Task: estimate the r2SCAN+U result for barium nickel titanium oxide (BaNi₂TiO₆) in Cm.
Answer: formation energy -2.17 eV/atom

Task: estimate the r2SCAN+rVV10 result for gallium tantalum telluride (Ga₂TaTe₅) in P-1.
Answer: density 6.47 g/cm³, energy above competing phases 61 meV/atom, cohesive energy 3.70 eV/atom and states at Fermi level 0.27 per eV per atom

Q: What does r2SCAN+rVV10 give for the Ag-Zn-In compound Ag₂ZnIn in P4/mmm?
A: The net magnetic moment is 0.00 μB/atom.

Task: estimate the r2SCAN meta-GGA result for lithium titanium nitride (Li₃TiN₂) in Ia-3.
Answer: shear modulus 72 GPa and Young's modulus 178 GPa

Task: estimate the r2SCAN meta-GGA result for yttrium cobalt silicide (Y₄CoSi₂) in P-3.
Answer: largest atomic moment 1.49 μB, magnetisation 0.09 T, size of the spin polarisation at Fermi level 38 % and lead of parallel spins over the best other order 8 meV per magnetic atom

Task: estimate the r2SCAN+rVV10 result for strontium manganese phosphide (SrMn₂P₂) in P-3m1.
Answer: calculated least direct gap 1.19 eV

Q: What does r2SCAN meta-GGA give for SrYGaTe4 in I4/mcm?
A: The density is 5.57 g/cm³, the energy above competing phases is 218 meV/atom and the cohesive energy is 3.67 eV/atom.

Task: estimate the r2SCAN meta-GGA result for calcium zinc hafnium nitride (CaZnHf₂N₄) in P2/m.
Answer: density 8.56 g/cm³, energy above competing phases 18 meV/atom and cohesive energy 5.91 eV/atom

Task: estimate the r2SCAN+rVV10 result for copper indium aluminum telluride (CuInAlTe₄) in P2₁.
Answer: calculated band gap 0.37 eV

Task: estimate the r2SCAN meta-GGA result for the Cr-Ru compound Cr₆Ru in Fmmm.
Answer: formation energy 0.08 eV/atom

Q: What does r2SCAN+rVV10 give for CoO₂H in Pbcn (no spin)?
A: The calculated band gap is 1.41 eV.

Q: What does r2SCAN+rVV10 give for bismuth manganese tin sulfide (Bi₂MnSnS₆) in Pc?
A: The formation energy is -0.57 eV/atom.